Li5La (F-43m) by r2SCAN meta-GGA => atomic volume 23.6 Å³/atom